Simulation summary

## (112̄1) hexagonal Zr₃Ru₂CuIn₃ surface [P6̄2m, hexagonal]
r2SCAN results
γ_surf: 1.50 J/m^2

## (112̄6) hexagonal Si₅C₂N₄ surface [P6₃cm, hexagonal]
r2SCAN results
remark: may be polar
γ_surf: 3.27 J/m^2

## Cs5SiBiAs2 [Pnma], (100) surface
r2SCAN results
γ_surf: 0.16 J/m^2

## (001) orthorhombic Tl₂Cd₃Te₄ surface [Ibam, orthorhombic]
r2SCAN results
γ_surf: 0.13 J/m^2

## (112̄0) rhombohedral LaAgTi₂O₆ surface [R3, rhombohedral]
r2SCAN results
γ_surf: 1.12 J/m^2

## Sc3SnN [Pm-3m], (100) surface
r2SCAN results
γ_surf: 1.19 J/m^2

## (100) tetragonal K₂Ag surface [I4/mcm, tetragonal]
r2SCAN results
γ_surf: 0.07 J/m^2

## (112̄3) rhombohedral CdAlGe₃Si₃AsS surface [R3m, rhombohedral]
r2SCAN results
remark: may be polar
γ_surf: 1.08 J/m^2

## TiNbRu2 [Fm-3m], (110) surface
r2SCAN results
γ_surf: 2.17 J/m^2

## ZrTaAsS [P3m1], (11-20) surface
r2SCAN+rVV10 results
γ_surf: 2.18 J/m^2

## BaNb7O9 [P4/mmm], (001) surface
r2SCAN results
γ_surf: 1.10 J/m^2

## Be2ClF7 [Cc], (100) surface
r2SCAN+rVV10 results
γ_surf: 0.28 J/m^2

## (011̄3) trigonal LaAl₂Si₂ surface [P3̄m1, trigonal]
r2SCAN results
γ_surf: 0.90 J/m^2

## (111) cubic ordered Sn₀.₅Ge₀.₁₂₅Si₀.₃₇₅ surface [P4̄3m, cubic]
r2SCAN results
remark: may be polar
γ_surf: 1.04 J/m^2

## (130) tetragonal ordered Ge₀.₂Si₀.₈C surface [I4̄, tetragonal]
r2SCAN results
γ_surf: 3.37 J/m^2

## (112̄) monoclinic Ta₂W₃Si₁₀ surface [C2/m, monoclinic]
r2SCAN results
γ_surf: 2.22 J/m^2